Relaxed structures from a DFT study of a regular Si-O bond near the interface of amorphous SiO2 on β-Ga2O3(-201)

They can include metastable forms and reference structures, such as a clean host or a free molecule. Learned potentials proposed many of the starting structures, and made any amorphous part.

A reaction's end (Ga60H2O157Si33), relaxed in r2SCAN:
252
Lattice="10.5862 0 0 0.3246 10.5813 0 0 0 27.0751" pbc="T T T"
Ga 4.1 6.839 0.323
Ga 7.998 0.595 0.376
Ga 10.267 2.892 0.657
Ga 1.761 4.766 0.701
O 9.786 1.109 0.845
O 3.514 5.166 0.857
O 5.827 7.179 0.91
O 8.051 9.398 0.904
O 1.433 3.027 1.124
O 8.964 6.536 1.059
O 2.061 0.33 1.234
Ga 6.378 8.844 1.337
O 10.765 8.878 1.279
O 6.944 1.643 1.413
O 3.036 8.004 1.397
O 4.118 2.38 1.485
O 6.298 4.477 1.463
O 5.135 10.115 1.533
O 9.072 3.864 1.583
O 0.834 5.983 1.693
Ga 4.562 4.09 2.224
Ga 0.159 0.08 2.289
Ga 5.321 1.214 2.349
Ga 7.445 3.238 2.313
Ga 6.591 6.106 2.332
Ga 9.037 8.461 2.282
Ga 2.479 2.097 2.418
Ga 1.478 7.548 2.444
Ga 3.529 9.609 2.435
Ga 9.695 5.464 2.547
O 7.208 7.998 2.985
O 0.793 1.527 3.323
O 1.711 9.317 3.34
O 9.531 10.055 3.27
O 2.986 3.678 3.412
O 5.085 5.678 3.392
O 10.046 7.287 3.423
O 3.491 0.746 3.469
O 5.787 2.874 3.463
O 7.958 5.314 3.456
O 6.371 0.097 3.641
O 8.536 2.278 3.659
O 0.138 4.38 3.737
O 4.546 8.536 3.684
O 2.325 6.533 3.796
Ga 8.038 0.605 4.177
Ga 10.231 2.684 4.209
Ga 1.849 4.817 4.246
Ga 4.052 6.87 4.272
Ga 6.204 9.042 4.27
Ga 1.542 9.428 5.235
Ga 3.413 0.943 5.314
Ga 5.593 3.088 5.271
Ga 7.772 5.231 5.3
Ga 9.936 7.326 5.292
O 5.096 1.414 5.88
O 7.283 3.559 5.87
O 9.463 5.654 5.897
O 1.029 7.775 5.86
O 3.218 9.844 5.854
O 0.051 0.048 6.009
O 6.578 6.428 6.016
O 8.722 8.52 5.986
O 7.89 0.722 6.052
O 2.255 2.152 6.079
O 10.092 2.819 6.078
O 4.435 4.265 6.079
O 1.678 4.921 6.106
O 3.849 7.035 6.111
O 6.016 9.173 6.088
Ga 9.389 10.047 7.036
Ga 6.098 0.367 7.125
Ga 0.698 1.568 7.087
Ga 8.303 2.466 7.075
Ga 2.894 3.676 7.121
Ga 10.508 4.551 7.111
Ga 5.052 5.799 7.104
Ga 2.083 6.672 7.087
Ga 7.199 7.931 7.103
Ga 4.234 8.806 7.122
O 9.501 1.226 8.085
O 3.276 5.42 8.12
O 0.539 6.086 8.134
O 5.448 7.556 8.094
O 2.685 8.204 8.115
O 7.618 9.684 8.077
O 4.859 10.36 8.12
O 6.781 1.881 8.174
O 1.103 3.321 8.157
O 8.953 3.953 8.177
O 10.412 8.961 8.244
O 1.705 0.496 8.319
O 6.1 4.73 8.315
O 8.249 6.825 8.288
O 3.921 2.619 8.374
Ga 9.94 7.288 8.825
Ga 7.777 5.158 8.908
Ga 1.514 9.4 8.855
Ga 3.381 0.951 8.973
Ga 5.6 3.072 8.961
Ga 9.341 1.36 9.927
Ga 7.422 9.836 9.943
Ga 0.945 3.443 10.032
Ga 3.12 5.543 9.972
Ga 5.26 7.69 9.955
O 6.985 8.109 10.4
O 9.145 10.265 10.399
O 4.815 5.986 10.465
O 0.408 1.788 10.578
O 2.624 3.895 10.608
O 9.813 7.329 10.678
O 4.173 8.939 10.676
O 1.313 9.445 10.688
O 5.966 0.381 10.807
O 3.145 1.162 10.785
O 5.614 3.251 10.815
O 7.654 5.22 10.781
O 2.02 6.788 10.761
O 10.346 4.594 10.922
O 8.309 2.305 11.259
Ga 7.97 7.06 11.603
Ga 10.214 9.192 11.596
Ga 0.48 6.202 11.685
Ga 2.685 8.388 11.742
Ga 5.744 4.941 11.79
Ga 1.482 0.715 11.894
Ga 6.419 1.853 11.958
Ga 3.545 2.811 11.995
Ga 8.762 4.152 11.982
Ga 4.657 10.467 11.951
O 8.641 8.672 12.458
O 10.377 0.182 12.637
O 6.363 6.495 12.627
O 2.932 10.022 12.688
O 4.761 1.604 12.78
O 4.202 4.429 12.813
O 0.695 7.893 12.818
Ga 9.121 1.421 12.934
O 1.928 2.323 12.921
O 8.976 5.98 12.94
O 1.408 5.181 13.004
O 3.648 7.305 13.003
O 6.988 3.729 13.147
O 5.686 9.392 13.179
O 7.469 0.769 13.336
O 9.682 3.119 13.343
Ga 7.465 9.537 13.528
Ga 3.095 5.692 13.551
Ga 0.84 3.556 13.722
Ga 5.379 7.654 13.725
Si 8.411 6.615 14.411
Si 0.552 7.933 14.451
O 7.367 7.877 14.52
Si 6.992 3.912 14.803
O 0.897 9.424 14.933
O 9.762 7.293 15.034
O 1.639 6.906 15.058
O 7.808 5.289 15.157
O 0.721 4.213 15.433
O 4.831 7.269 15.42
O 9.284 0.456 15.539
O 7.646 2.589 15.492
O 5.497 4.029 15.451
O 3.119 5.186 15.547
Si 1.486 5.527 15.914
Si 0.499 10.497 16.064
O 1.181 1.183 16.276
Si 8.142 1.318 16.348
Si 4.173 4.178 16.34
O 3.247 2.858 16.404
Si 4.871 8.095 16.763
O 3.927 9.446 16.807
O 6.918 0.401 16.897
O 6.403 8.547 17.131
Si 2.136 2.063 17.272
O 0.968 5.938 17.363
O 0.464 9.635 17.42
O 9.007 1.794 17.619
O 4.436 4.729 17.832
O 4.269 7.262 18.032
Si 6.779 9.848 18.003
O 3.071 1.137 18.199
O 8.008 4.11 18.205
O 1.31 2.997 18.312
Si 3.821 10.172 18.263
Si 10.764 6.291 18.734
O 9.139 6.387 18.664
Si 8.48 2.7 18.831
Si 4.848 5.979 18.821
O 6.459 6.149 18.818
O 5.376 10.201 18.806
Si 0.977 9.262 18.91
O 7.999 9.555 19.041
Si 7.875 5.459 19.095
O 2.566 9.526 19.094
H 4.668 2.719 19.236
O 0.731 7.705 19.237
O 7.185 1.988 19.487
Si 0.636 3.488 19.714
O 0.569 5.102 19.747
O 9.73 2.869 19.835
O 10.549 10.128 19.851
O 4.867 3.293 19.982
O 4.273 6.037 20.339
Si 9.009 9.798 20.299
O 7.91 5.01 20.647
H 4.376 2.911 20.722
Si 6.944 1.513 21.028
O 1.417 3.061 21.041
O 8.1 0.407 21.207
O 5.499 0.816 21.301
O 9.131 8.524 21.299
O 3.332 10.219 21.743
Si 4.382 5.636 21.921
O 7.278 2.747 22.005
Si 7.276 4.365 21.994
Si 4.147 0.753 22.186
O 3.533 2.245 22.154
O 5.735 4.795 22.175
Si 2.339 3.323 22.335
O 3.056 4.767 22.318
O 0.895 8.746 22.558
Si 9.829 8.613 22.768
Si 2.167 9.739 22.838
O 4.473 6.897 22.943
O 8.243 4.879 23.178
O 1.2 0.564 23.281
O 9.289 9.955 23.515
O 9.315 7.3 23.564
O 4.542 0.501 23.727
O 1.48 3.071 23.708
Si 8.252 6.187 24.129
O 3.058 9.177 24.059
O 6.719 6.631 24.246
Si 0.925 1.694 24.381
Si 5.209 7.171 24.396
O 9.93 1.577 24.718
O 5.526 8.751 24.685
Si 4.399 9.876 24.682
Si 8.997 0.222 24.889
O 8.701 5.778 25.611
O 4.274 6.66 25.597
O 7.68 0.717 25.653
O 1.668 1.404 25.806
O 9.924 9.698 25.932
O 4.078 10.459 26.156
O 10.804 7.219 26.305
O 1.799 9.358 26.344
Si 2.248 0.155 26.682
O 10.709 4.626 26.714
Si 0.365 8.765 26.704
Si 9.775 6.028 26.768

A reaction's end (Ga60H2O157Si33), relaxed in r2SCAN:
252
Lattice="10.5862 0 0 0.3246 10.5813 0 0 0 27.0751" pbc="T T T"
Ga 4.104 6.861 0.293
Ga 8 0.6 0.388
Ga 10.266 2.903 0.648
Ga 1.763 4.779 0.677
O 9.788 1.118 0.844
O 3.52 5.181 0.816
O 5.831 7.185 0.897
O 8.059 9.401 0.908
O 1.436 3.04 1.099
O 8.975 6.564 1.091
O 2.071 0.346 1.217
Ga 6.385 8.848 1.33
O 10.774 8.891 1.276
O 6.95 1.653 1.418
O 3.042 8.012 1.386
O 4.127 2.39 1.471
O 6.307 4.485 1.457
O 5.143 10.122 1.52
O 9.077 3.876 1.582
O 0.841 5.986 1.688
Ga 4.567 4.102 2.206
Ga 0.163 0.083 2.283
Ga 5.325 1.222 2.344
Ga 7.451 3.247 2.317
Ga 6.597 6.113 2.327
Ga 9.047 8.451 2.277
Ga 2.484 2.104 2.395
Ga 1.49 7.552 2.436
Ga 3.537 9.616 2.419
Ga 9.707 5.466 2.558
O 7.213 7.994 2.98
O 0.805 1.532 3.308
O 1.725 9.32 3.334
O 9.541 10.05 3.266
O 2.99 3.688 3.387
O 5.087 5.685 3.378
O 10.064 7.286 3.43
O 3.502 0.752 3.456
O 5.794 2.879 3.458
O 7.963 5.31 3.456
O 6.38 0.098 3.634
O 8.548 2.276 3.655
O 0.148 4.378 3.739
O 4.553 8.543 3.675
O 2.333 6.538 3.791
Ga 8.05 0.601 4.169
Ga 10.243 2.679 4.205
Ga 1.861 4.819 4.239
Ga 4.059 6.876 4.263
Ga 6.213 9.042 4.262
Ga 1.564 9.416 5.231
Ga 3.432 0.933 5.303
Ga 5.613 3.076 5.267
Ga 7.792 5.218 5.3
Ga 9.96 7.313 5.296
O 3.24 9.834 5.849
O 5.115 1.4 5.873
O 7.304 3.544 5.866
O 9.483 5.641 5.898
O 1.053 7.765 5.864
O 0.075 0.033 6.008
O 7.916 0.704 6.045
O 6.601 6.417 6.015
O 8.748 8.505 5.99
O 2.274 2.137 6.075
O 10.112 2.801 6.074
O 4.454 4.253 6.071
O 1.697 4.909 6.101
O 3.868 7.028 6.106
O 6.039 9.162 6.083
Ga 9.417 10.03 7.035
Ga 6.121 0.346 7.113
Ga 0.721 1.55 7.086
Ga 8.33 2.445 7.066
Ga 2.913 3.663 7.113
Ga 10.53 4.535 7.109
Ga 5.072 5.788 7.094
Ga 2.104 6.661 7.09
Ga 7.225 7.917 7.1
Ga 4.254 8.795 7.119
O 9.525 1.205 8.089
O 3.296 5.405 8.113
O 0.564 6.069 8.137
O 5.472 7.546 8.087
O 2.71 8.19 8.123
O 7.646 9.665 8.072
O 4.882 10.344 8.12
O 6.807 1.857 8.151
O 1.12 3.3 8.153
O 8.976 3.934 8.168
O 1.725 0.475 8.323
O 6.126 4.715 8.296
O 8.278 6.813 8.294
O 10.44 8.944 8.251
O 3.943 2.605 8.363
Ga 9.97 7.272 8.837
Ga 5.632 3.05 8.927
Ga 7.802 5.14 8.893
Ga 1.539 9.381 8.876
Ga 3.401 0.939 8.962
Ga 9.382 1.321 9.935
Ga 5.281 7.671 9.947
Ga 7.46 9.807 9.936
Ga 0.961 3.417 10.031
Ga 3.146 5.511 9.967
O 4.846 5.961 10.439
O 7.01 8.084 10.398
O 9.181 10.228 10.409
O 0.447 1.756 10.587
O 2.642 3.861 10.59
O 9.856 7.31 10.696
O 4.193 8.894 10.706
O 1.337 9.408 10.712
O 6.001 0.345 10.796
O 3.169 1.131 10.78
O 5.695 3.21 10.77
O 7.688 5.196 10.767
O 2.061 6.743 10.798
O 10.374 4.578 10.918
O 8.364 2.272 11.267
Ga 8.004 7.03 11.583
Ga 10.245 9.164 11.625
Ga 5.8 4.9 11.729
Ga 0.511 6.17 11.714
Ga 2.701 8.351 11.788
Ga 1.504 0.697 11.927
Ga 6.46 1.823 11.936
Ga 4.683 10.442 11.934
Ga 3.565 2.757 11.969
Ga 8.807 4.124 11.984
O 8.663 8.635 12.468
O 6.381 6.456 12.605
O 10.4 0.158 12.667
O 4.255 4.364 12.702
O 2.965 10.003 12.701
O 4.801 1.572 12.755
O 1.963 2.31 12.942
O 8.999 5.954 12.928
O 0.786 7.845 12.869
Ga 9.155 1.417 12.958
O 7.055 3.691 13.12
O 1.416 5.149 13.051
O 3.656 7.255 13.069
O 5.703 9.378 13.172
O 7.503 0.74 13.33
O 9.753 3.106 13.351
Ga 3.136 5.574 13.483
Ga 7.485 9.519 13.521
Ga 5.41 7.636 13.681
Ga 0.896 3.533 13.821
Si 8.407 6.611 14.381
O 7.312 7.843 14.506
Si 0.604 7.891 14.509
Si 7.091 3.844 14.78
O 9.712 7.394 14.941
O 0.961 9.398 14.959
O 7.809 5.28 15.127
O 3.695 5.303 15.298
O 1.548 6.822 15.289
O 7.872 2.569 15.41
O 5.66 3.734 15.523
O 0.865 4.176 15.534
H 4.162 6.295 15.466
O 4.821 7.368 15.466
O 9.314 0.428 15.627
Si 0.571 10.528 16.037
O 1.201 1.266 16.143
Si 4.317 4.147 16.314
Si 1.087 5.577 16.279
Si 8.173 1.329 16.381
O 3.212 2.985 16.368
O 6.896 0.433 16.86
Si 4.856 8.149 16.858
O 3.881 9.45 16.872
O 10.367 6.014 17.146
Si 2.092 2.159 17.202
O 6.379 8.579 17.19
O 2.225 5.49 17.447
O 0.583 9.77 17.441
H 2.68 6.329 17.607
O 8.862 1.877 17.721
O 4.73 4.655 17.814
O 4.229 7.19 18.035
Si 6.76 9.925 18.006
O 2.997 1.19 18.118
O 1.185 2.973 18.272
O 8.045 4.321 18.336
Si 3.788 10.262 18.29
Si 10.462 6.381 18.721
Si 4.86 5.917 18.842
O 5.356 10.296 18.793
Si 8.384 2.844 18.91
Si 1.014 9.27 18.904
O 6.406 6.298 19.012
O 0.789 7.678 19.019
O 7.988 9.636 19.021
O 8.942 6.681 19.186
O 2.595 9.556 19.162
Si 7.789 5.577 19.341
O 7.034 2.254 19.609
O 0.428 5.147 19.597
Si 0.55 3.543 19.66
O 9.661 2.903 19.891
O 10.554 10.063 19.866
O 4.222 5.784 20.328
Si 8.995 9.827 20.288
O 7.744 4.95 20.817
O 1.363 3.198 20.991
O 8.107 0.492 21.129
Si 6.907 1.558 21.084
O 5.459 0.862 21.292
O 9.053 8.582 21.323
O 3.28 10.284 21.722
Si 4.318 5.578 21.964
Si 4.08 0.847 22.145
O 3.469 2.322 22.071
O 7.231 2.685 22.188
Si 7.18 4.299 22.18
Si 2.271 3.369 22.303
O 5.614 4.673 22.303
O 2.948 4.831 22.404
O 0.853 8.768 22.536
Si 9.79 8.638 22.77
Si 2.121 9.778 22.808
O 4.477 6.915 22.877
O 1.118 0.581 23.258
O 8.174 4.845 23.321
O 9.296 7.301 23.55
O 9.246 9.978 23.52
O 4.449 0.607 23.702
O 1.412 3.081 23.674
O 3.02 9.221 24.026
Si 8.225 6.225 24.166
O 6.7 6.698 24.224
Si 5.189 7.241 24.336
Si 0.884 1.711 24.367
O 5.506 8.829 24.556
Si 4.364 9.94 24.627
O 9.896 1.596 24.743
Si 8.972 0.236 24.9
O 4.266 6.755 25.558
O 7.655 0.713 25.672
O 8.656 5.87 25.665
O 1.659 1.412 25.776
O 9.92 9.704 25.924
O 4.075 10.471 26.129
O 0.227 7.234 26.313
O 1.801 9.373 26.336
Si 2.249 0.173 26.661
O 10.69 4.649 26.706
Si 0.369 8.783 26.7
Si 9.774 6.058 26.789

A reaction's end (Ga60H2O157Si33), relaxed in HSE06:
252
Lattice="10.5862 0 0 0.3246 10.5813 0 0 0 27.0751" pbc="T T T"
Ga 4.109 6.872 0.297
Ga 7.999 0.614 0.374
Ga 10.263 2.923 0.671
Ga 1.758 4.795 0.683
O 9.78 1.142 0.836
O 3.513 5.197 0.807
O 5.828 7.205 0.907
O 8.054 9.422 0.907
O 1.44 3.051 1.083
O 8.971 6.579 1.091
O 2.074 0.348 1.194
Ga 6.384 8.865 1.338
O 10.772 8.906 1.274
O 6.947 1.669 1.402
O 3.045 8.025 1.385
O 4.127 2.407 1.475
O 6.301 4.503 1.465
O 5.142 10.138 1.523
O 9.072 3.898 1.591
O 0.832 6.01 1.68
Ga 4.562 4.118 2.205
Ga 0.154 0.1 2.277
Ga 5.325 1.24 2.334
Ga 7.443 3.258 2.307
Ga 6.588 6.13 2.334
Ga 9.04 8.476 2.282
Ga 2.482 2.123 2.389
Ga 1.493 7.569 2.433
Ga 3.532 9.635 2.417
Ga 9.696 5.492 2.565
O 7.205 8.026 2.979
O 0.791 1.558 3.283
O 1.718 9.338 3.328
O 9.532 10.077 3.256
O 2.978 3.713 3.37
O 5.074 5.707 3.371
O 10.052 7.309 3.429
O 3.485 0.771 3.452
O 5.79 2.895 3.455
O 7.956 5.347 3.46
O 6.377 0.119 3.628
O 8.545 2.292 3.646
O 0.149 4.395 3.728
O 4.548 8.56 3.671
O 2.33 6.551 3.783
Ga 8.043 0.623 4.169
Ga 10.236 2.702 4.199
Ga 1.857 4.838 4.239
Ga 4.052 6.897 4.262
Ga 6.2 9.072 4.26
Ga 1.562 9.432 5.229
Ga 3.428 0.95 5.301
Ga 5.613 3.091 5.266
Ga 7.789 5.239 5.303
Ga 9.956 7.333 5.298
O 1.052 7.781 5.848
O 3.239 9.851 5.836
O 5.113 1.414 5.861
O 7.304 3.561 5.853
O 9.484 5.658 5.883
O 0.076 0.049 6.01
O 7.915 0.725 6.041
O 6.6 6.43 6.026
O 8.748 8.523 5.996
O 2.278 2.153 6.081
O 10.115 2.818 6.066
O 4.458 4.264 6.079
O 1.7 4.924 6.096
O 3.867 7.039 6.102
O 6.037 9.178 6.079
Ga 9.412 10.051 7.032
Ga 6.112 0.372 7.119
Ga 0.718 1.571 7.081
Ga 8.321 2.469 7.066
Ga 2.913 3.682 7.117
Ga 10.527 4.556 7.105
Ga 5.069 5.805 7.097
Ga 2.103 6.679 7.086
Ga 7.219 7.938 7.101
Ga 4.25 8.816 7.118
O 9.516 1.233 8.082
O 6.791 1.891 8.144
O 8.967 3.964 8.148
O 3.291 5.426 8.117
O 0.553 6.097 8.113
O 5.462 7.568 8.086
O 2.699 8.217 8.099
O 7.633 9.693 8.069
O 4.868 10.373 8.106
O 1.117 3.326 8.153
O 10.434 8.963 8.244
O 1.721 0.497 8.317
O 6.124 4.735 8.302
O 8.276 6.831 8.285
O 3.942 2.626 8.37
Ga 9.966 7.292 8.831
Ga 5.623 3.08 8.944
Ga 7.799 5.163 8.894
Ga 1.533 9.403 8.863
Ga 3.393 0.962 8.965
Ga 9.381 1.342 9.927
Ga 5.285 7.682 9.949
Ga 7.457 9.824 9.936
Ga 0.972 3.433 10.033
Ga 3.148 5.529 9.977
O 4.846 5.975 10.443
O 7.011 8.1 10.381
O 9.177 10.253 10.39
O 0.444 1.776 10.571
O 2.651 3.88 10.599
O 9.859 7.315 10.683
O 4.197 8.906 10.699
O 1.338 9.422 10.693
O 6.002 0.363 10.802
O 3.167 1.147 10.779
O 5.681 3.247 10.792
O 7.701 5.215 10.762
O 2.054 6.766 10.777
O 10.388 4.585 10.931
O 8.358 2.296 11.259
Ga 8.003 7.044 11.575
Ga 10.245 9.179 11.599
Ga 0.527 6.181 11.71
Ga 5.761 4.93 11.771
Ga 2.711 8.359 11.772
Ga 1.506 0.709 11.907
Ga 6.447 1.843 11.936
Ga 4.673 10.46 11.936
Ga 3.553 2.805 12.01
Ga 8.804 4.152 11.983
O 8.657 8.661 12.431
O 10.393 0.181 12.632
O 6.386 6.485 12.595
O 2.955 10.013 12.683
O 4.788 1.599 12.752
O 4.222 4.423 12.777
O 0.751 7.877 12.839
Ga 9.146 1.434 12.92
O 1.946 2.32 12.927
O 8.992 5.975 12.926
O 7.035 3.723 13.128
O 1.422 5.174 13.06
O 3.646 7.265 13.052
O 5.694 9.383 13.161
O 7.499 0.761 13.317
O 9.731 3.119 13.355
Ga 7.474 9.533 13.484
Ga 3.122 5.638 13.64
Ga 5.394 7.636 13.69
Ga 0.887 3.549 13.795
Si 8.407 6.631 14.373
Si 0.571 7.921 14.469
O 7.348 7.88 14.482
Si 7.031 3.913 14.774
O 0.902 9.425 14.941
O 9.72 7.386 14.955
O 7.816 5.303 15.129
O 1.585 6.88 15.178
O 5.544 3.975 15.425
O 4.907 7.238 15.416
O 7.686 2.6 15.479
O 0.891 4.118 15.535
O 3.191 5.127 15.498
O 9.263 0.468 15.592
Si 0.503 10.536 16.026
Si 1.358 5.548 16.114
O 1.163 1.239 16.177
Si 4.214 4.123 16.301
Si 8.106 1.333 16.365
O 3.327 2.789 16.453
Si 4.975 8.063 16.741
O 3.954 9.341 16.813
O 6.866 0.414 16.886
O 10.587 5.896 17.036
Si 2.122 2.052 17.229
O 6.467 8.527 17.164
H 3.197 6.449 17.407
O 0.508 9.745 17.42
O 2.308 6.014 17.543
O 8.862 1.82 17.692
O 4.587 4.612 17.834
O 4.384 7.151 17.999
Si 6.763 9.87 18.002
H 1.868 6.67 18.142
O 2.905 1.003 18.161
Si 3.79 10.101 18.245
O 1.311 2.987 18.283
O 8.083 4.231 18.331
Si 10.39 6.286 18.571
Si 0.982 9.194 18.845
O 5.343 10.184 18.784
Si 8.424 2.758 18.905
Si 4.859 5.847 18.859
O 0.749 7.58 18.904
O 8.886 6.63 18.991
O 7.98 9.605 19.039
O 6.4 6.117 19.111
O 2.582 9.347 19.074
Si 7.825 5.472 19.336
O 0.365 5.106 19.511
O 7.077 2.201 19.623
Si 0.58 3.513 19.635
O 9.73 2.795 19.846
O 10.557 9.949 19.86
O 4.147 5.801 20.316
Si 8.992 9.769 20.297
O 7.942 4.891 20.824
O 1.371 3.274 20.994
O 8.138 0.448 21.141
Si 6.934 1.512 21.097
O 5.486 0.814 21.294
O 9.045 8.525 21.329
O 3.291 10.219 21.686
Si 4.35 5.565 21.941
O 3.456 2.26 21.98
Si 4.081 0.795 22.106
O 7.248 2.658 22.184
Si 7.251 4.273 22.152
O 5.696 4.7 22.152
Si 2.307 3.338 22.291
O 3.034 4.768 22.436
O 0.854 8.732 22.524
Si 9.795 8.593 22.773
Si 2.128 9.737 22.782
O 4.504 6.879 22.874
O 1.143 0.551 23.213
O 8.175 4.812 23.345
O 9.312 7.253 23.547
O 9.25 9.925 23.526
O 4.415 0.59 23.672
O 1.451 3.038 23.653
O 3.019 9.188 24.006
Si 8.233 6.197 24.18
O 6.716 6.688 24.221
Si 0.903 1.67 24.333
Si 5.207 7.231 24.331
O 5.511 8.824 24.51
Si 4.357 9.918 24.602
O 9.913 1.564 24.682
Si 8.983 0.219 24.885
O 4.292 6.768 25.56
O 7.674 0.718 25.651
O 1.665 1.374 25.743
O 8.656 5.858 25.678
O 9.932 9.718 25.931
O 4.076 10.443 26.104
O 10.796 7.242 26.31
O 1.805 9.352 26.33
Si 2.253 0.151 26.647
O 10.687 4.66 26.717
Si 0.368 8.785 26.705
Si 9.773 6.064 26.804
